Sc4Rh2AuCu (R-3m), (10-10) surface, 4.0 Å film | HSE06 | electron work function: 3.07 eV
Ni5Si2 (Cccm), (0 1 0)-oriented surface, 11.0 Å thick film | LDA | electron work function: 4.69 eV